Compound & Case & Theory & Remark & Result \\
\hline
gaseous CF2ClI & name: chlorodifluoroiodomethane & PBE0-D3(BJ)//ωB97X-D3(BJ) & - & VIE 10.09 eV; adiabatic ionization energy (AIE) 9.91 eV \\
clean Ru(0001) & RuO4 adsorbed on a full inhibitor layer of ethanethiol (bound by EtSH → C2H5S* + ½ H2; 6.3 per nm²), less one molecule per cell,, simulation cell cross-section 1.57 nm² & transition-state theory on rev-vdW-DF2//r2SCAN+rVV10 & not checked against measurements; its electronic state is in doubt; the inhibitors move aside, over an unknown barrier; with estimated vibrations & Arrhenius activation energy of molecular desorption at 250 °C 2.74 eV; log10 of the molecular desorption rate constant in s⁻¹ at 150 °C -14.9; log10 of the molecular desorption rate constant in s⁻¹ at 250 °C -8.7; log10 of the molecular desorption rate constant in s⁻¹ at 350 °C -4.4 \\
Cl/Si(001)-(2×1) & reaction SiH4(g) + Cl* → SiH3* + HCl(g) (exchange with a surface group; the two bonds swap partners) at a surface Ge atom next to Ge, periodic surface cell, 2.36 nm² & HSE06-D3(BJ)//r2SCAN+rVV10 & not checked against measurements; other bonds change too & overall reaction energy, from separated reactants to separated products 0.08 eV; energy of reaction from isolated reactants to adsorbed products, before any product desorbs 0.19 eV \\
substrate-free HfO$_{2}$ film 5 cation layers thick, cut parallel to the (111) plane of the non-polar Pbcn crystal & bare slab, lateral cell dimensions optimized, areas based on the original cut, indices in the 4.9 × 5.7 × 5.2 Å basis & one-shot HSE06 on r2SCAN+rVV10 orbitals and geometries & not checked against measurements; the film left that phase as it relaxed, and what it became depends on the search & surface excess energy per unit area relative to the parent crystal, averaged over both sides 1.085 J/m^2; energy with respect to the bulk monoclinic (P21/c) phase 391.4 meV per cation \\
dried amorphous SiO2, with strained, exposed Si and 1.4 free OH per nm² & C atom (bonded to 2 H and 2 C; C-C 1.52 to 1.53 Å; one of 2 alike) of intact adsorbed HexSH, coverage 0.69 per nm² & r2SCAN+rVV10 & one small patch, and a learned potential made the glass; the surface is metastable, as it has a lower form & d_C-H 1.10 Å; vertical distance above the highest heavy atom of the adsorbate-free surface 0.4 Å \\
t-phase ZrO$_{2}$ (P42/nmc) with 6.25% Al (cation-site basis) and 1.56% compensating O vacancies (O-site basis) & -1% biaxial strain relative to the polar phase's (001) plane, lowest-energy orientation for this phase, one Zr$_{30}$Al$_{2}$O$_{63}$ SQS cell & r2SCAN+rVV10 & - & average Bader charge of Al 2.59 e; average Bader charge of Zr 2.69 e; average Bader charge of O -1.36 e \\
melt-quenched amorphous InGaZnO$_{4}$ (quench rate 270 K/ps) & O atom (neighbours Ga at 1.87 Å (which has 4 O), Ga at 2.09 Å (5 O), Zn at 2.15 Å (4 O), Zn at 2.29 Å (5 O), In at 2.32 Å (6 O)), quenched configuration 4, free of defects, after an energy-lowering rearrangement, broadening width 1 eV, measured ZnO peak used as the energy calibration standard & LAK with a full core hole on r2SCAN geometries & such values missed their lab check; a learned potential made the glass & O K-edge XANES onset energy at σ = 0.25 Mb 532.37 eV; centre of gravity of the oxygen K-edge X-ray absorption spectrum over 528–548 eV 538.47 eV; O K-edge XAS peak position (1st of 3 peaks) 534.4 eV; E$_{peak}$ (O K-edge XAS, 2nd of 3 peaks) 538.4 eV; energy of the 3rd of 3 absorption maxima at the oxygen K edge 541.0 eV \\
Cu self-diffusion along the coincidence interface of Cu(111) with Al-terminated α-Al2O3(0001) & 13:4 surface unit cells, twist angle 13.9°, in-plane strain in Al$_{2}$O$_{3}$ of -4.2% and -4.2% & r²SCAN & this method missed its lab check; an idealized interface; the cell's two interfaces act on each other across the thin layer & V_Cu migration barrier along [$\bar{1}$01] 1.14 eV; V_Cu migration barrier along [1$\bar{2}$1] 1.14 eV \\
hydroxylated wurtzite ZnO(0001) (5.6 bridging OH/nm²) & butanethiol adsorbed, A = 1.08 nm², P = 10 Pa & transition-state theory on rev-vdW-DF2//r2SCAN+rVV10 & not checked against measurements; includes a rearrangement of the surface; the polar slab has an unscreened field & log10(θ) at adsorption-desorption equilibrium for the intact molecule, 250 °C, reactions ignored -7.7 \\
reaction in which aqueous F⁻ cleaves the Si-Cl bond of SiCl(OH)$_{2}$-Cl & explicit solvation by 3 further H2O, 1 mol dm⁻³ etchant, by an associative mechanism & PBE0-D3(BJ)/SMD//B3LYP-D4 & this method missed its lab check & ΔG‡ at 25 °C (maximum rise in G from the reactants or any prior minimum) 37.4 kJ/mol; base-10 logarithm of the per-bond Eyring rate in s⁻¹ at 25 °C and an etchant concentration of 1 mol L⁻¹ 6.2 \\
two-atom system of uncharged F and Ne in free space & lowest-energy state found, zero impact parameter, as a function of c.m. collision energy & scalar-relativistic CCSD(T) & not checked against measurements & distance of closest approach r$_{0}$ at E = 1 eV 1.686 Å; distance of closest approach r$_{0}$ at E = 3 eV 1.452 Å; distance of closest approach r$_{0}$ at E = 10 eV 1.195 Å; distance of closest approach r$_{0}$ at E = 30 eV 0.901 Å; distance of closest approach r$_{0}$ at E = 100 eV 0.645 Å; distance of closest approach r$_{0}$ at E = 300 eV 0.4661 Å \\
a parallel bilayer of MoS2 sliding from AbA BcB to AbA CaC stacking & at -1% biaxial strain, sites lettered from the bottom, anions in capitals & rev-vdW-DF2 & not checked against measurements & lattice parameter fixed to that of the isolated monolayer at the same strain 3.132 Å; change in the electrostatic potential step (top vacuum minus bottom vacuum) 118.5 mV; switchable 2D polarisation (half the magnitude of the change in vertical dipole per unit area) 0.525 pC/m; 2D elastic stiffness constant C$_{11}$ of the monolayer 148.4 N/m; 2D elastic stiffness constant C$_{12}$ of the monolayer 34.1 N/m \\
amorphous In-Ga-Zn-O (In:Ga:Zn = 1:1:2) & In atom (neighbours O at 2.12, 2.13, 2.15 and 2.28 Å; nearest metal Zn at 3.02 Å; 3.48 Å from the defect) with the most spin in its sphere at an O vacancy holding one H (charge 0; as H on metal; the missing O was bonded to 1 In, 1 Ga and 2 Zn; nearest metals Zn at 1.9 Å, Ga at 2.0 Å, In at 2.1 Å, Zn at 2.3 Å and Zn at 3.4 Å) & LAK on r2SCAN geometries & not checked against measurements; a learned potential made the glass; it may ionize in a larger cell; the isotropic part lacks core polarization; this form is never the stable one in HSE06 & isotropic hyperfine constant A$_{iso}$ of ¹¹⁵In 2293 MHz; ¹¹⁵In HFCC (smallest-magnitude principal component) 2232 MHz; principal hyperfine parameter A$_{ii}$ of ¹¹⁵In (second largest in magnitude) 2236 MHz; ¹¹⁵In HFCC (largest-magnitude principal component) 2412 MHz \\
an isolated pair of neutral Mg and Cd atoms & lowest electronic state found, head-on collision, by centre-of-mass energy & scalar-relativistic PBE0 & not checked against measurements & distance of closest approach r$_{0}$ at E = 1 eV 2.351 Å; distance of closest approach r$_{0}$ at E = 3 eV 2.012 Å; distance of closest approach r$_{0}$ at E = 10 eV 1.619 Å; distance of closest approach r$_{0}$ at E = 30 eV 1.295 Å; distance of closest approach r$_{0}$ at E = 100 eV 1.007 Å; distance of closest approach r$_{0}$ at E = 300 eV 0.756 Å \\
two H at a single O vacancy site in amorphous Ga Zn oxide with Ga and Zn in the atomic ratio 1:5 & site mean & r2SCAN + transition-state theory & a learned potential made the glass; not checked against measurements & decimal logarithm of the per-second rate of the lowest-barrier step from two metal-bonded H to one metal-bonded H plus a hydroxyl group at 100 °C, charge 0 -10.1; decimal logarithm of the per-second rate of the lowest-barrier step from two metal-bonded H to one metal-bonded H plus a hydroxyl group at 250 °C, charge 0 -3.5; decimal logarithm of the per-second rate of the lowest-barrier step from two metal-bonded H to one metal-bonded H plus a hydroxyl group at 400 °C, charge 0 0.2 \\
Pca2₁ ZrO$_{2}$ & ε$_{biax}$ = -3%, (111) film, monodomain, axes: 1 long, 3 along P (P = 0 in fluorite) & r²SCAN & not checked against measurements & piezoelectric constant e$_{33}$ -2.42 C/m²; piezoelectric constant e$_{31}$ -1.33 C/m²; piezoelectric constant e$_{32}$ -2.28 C/m²; piezoelectric constant e$_{15}$ -0.16 C/m²; piezoelectric constant e$_{24}$ 0.81 C/m² \\